B2 V3 (space group P4/mbm, #127), under biaxial strain of +1.6% in the (001) plane, other dimensions fixed by LDA → density of states within about 0.2 eV of the Fermi energy 0.404 states/eV per atom
Au1 O2 Sr1 (space group R-3m, #166) by r2SCAN → bulk modulus K 62 GPa
Se3 Sr2 (space group P-1, #2) by r2SCANh → calculated band gap E_g 1.93 eV
CH3N3O2Se (space group P-1, #2), -0.8% equibiaxial strain in (010) by optB88-vdW → calculated E_g (direct) 3.732 eV
barium zirconium oxide (space group R-3, #148), using the SrZrO3 cell parameters by HSE06 → bulk modulus K 135 GPa
SiNH6F (space group R3m) by HSE06+D3 → average electron effective mass 0.62 m0
Au2CuIn (space group P4/mmm) by SCAN → density of states within about 0.2 eV of the Fermi energy 0.276 states/eV per atom, average v_F 12.14 10⁵ m/s
Al6 Cu1 Ni2 Pt3 (space group Cmmm, #65) by PBEsol → density of states within about 0.4 eV of the Fermi energy 0.349 states/eV per atom
Au1 Cr1 P1 Pt4 (space group P4/mmm, #123), using the CrPt4CoP cell parameters by HSE06 → density of states within about 0.2 eV of the Fermi energy 0.370 states/eV per atom, degree of spin polarisation around E_F 62.32 %, highest spin magnetic moment among all atomic sites 3.847 Bohr magnetons
Ca3 Mg1 O1 (space group Pm-3m, #221) by OFR2 → density of states within about 0.2 eV of the Fermi energy 0.531 states/eV per atom
YAg2Ga2 (space group I4/mmm) by PBEsol (remark: doubtful: the cell is unstable against strain in DFT) → C11 78.03 GPa, C12 105.5 GPa, C13 81.05 GPa, C33 120.6 GPa, C44 32.31 GPa
ordered Ge0.125Si0.875 (space group P-4m2, #115) by r2SCAN → lattice parameter a 3.865 Å, c 10.93 Å, crystallographic density D_x 2.739 g/cm3, average distance from each atom to its closest neighbor 2.362 Å
chalcopyrite copper aluminium ditelluride, -0.75% axial strain in the [001] direction by r2SCAN → average electron effective mass 0.14 m0
Ag1 Cl6 La1 Rb2 (space group Fm-3m, #225) by PBEsol → volume per atom 31.2 Å3/atom
Ba2 Ru1 S6 Sr1 (space group I4/m, #87) by BEEF-vdW → magnetic moment per atom 0.01 Bohr magnetons per atom
Hf4C2AsSe (space group P-6m2), -0.75% biaxial strain in the (0001) plane by r2SCAN → lattice parameter a 3.401 Å, c 12.45 Å, crystallographic density D_x 11.87 g/cm3, average distance from each atom to its closest neighbor 2.410 Å, shortest bond length from Se to its first coordination sphere 2.756 Å, maximum distance from Se to its first-shell neighbors 2.756 Å
C6H8As2 (space group P21/c, #14) by r2SCAN → hole conductivity effective mass (directional harmonic mean) 0.424 m0
Mn2 O6 Ti1 Zn1 (space group R3, #146) by r2SCAN+rVV10 → highest spin magnetic moment among all atomic sites 4.122 Bohr magnetons
Se5 Ti3 (space group C2/c, #15) by PBEsol → density of states within about 0.4 eV of the Fermi energy 0.631 states/eV per atom
V2NbB4 (space group Immm) by PET-OMat-S (machine-learned potential) → volume per atom 9.3 Å3/atom
Ba3PbO5 (space group P-43m) by MS2 → volume per atom 21.3 Å3/atom
1T-tantalum disulphide, -1.5% axial strain in the [11-20] direction by PBEsol → density of states within about 0.2 eV of the Fermi energy 0.499 states/eV per atom, average v_F 5.301 10⁵ m/s
Hf1 Pb1 Rb2 Se4 (space group P-1, #2), P-1 site ordering by r2SCAN (remark: doubtful) → hole conductivity effective mass (directional harmonic mean) 0.606 m0
N2 O1 Zr2 (space group I4/mmm, #139), +2% equibiaxial strain in (100) by evGW0@r2SCAN → calculated E_g (direct) 3.143 eV
GdCu2P2 (space group I4/mmm) by MVS → magnetic moment per atom 1.40 Bohr magnetons per atom
Rb2AgCoCl6 (space group P-3m1) by TASK → calculated band gap E_g 1.24 eV
Nb3Ta2Mo4 (space group P-3m1) by r2SCAN → C44 96.93 GPa, Poisson's ratio (Voigt–Reuss–Hill average) 0.358, isotropic aggregate V_P 5.298 km/s, transverse acoustic velocity v_T in polycrystalline form 2.489 km/s, Θ_D (elastic) 325.7 K
I4 Mg1 Na2 (space group Cmmm, #65) by PET-OMAD-S+D3(BJ) (machine-learned potential) (remark: without LO-TO splitting) → ω_max(Γ) 233 1/cm
Br6 Ge1 Sr1 (space group R-3m, #166) by PBEsol → C44 5.76 GPa
PtAu4Zn4 (space group I4/mmm) by LDA (VWN) → calculated band gap E_g 0.00 eV
gold, -1.5% equibiaxial strain in (111) by PBEsol (remark: doubtful) → elastic strain energy 3.872 meV atom⁻¹
Ga2 Mg2 O2 Se3 (space group P-3m1, #164) by rev-vdW-DF2 → formation energy -1.41 eV/atom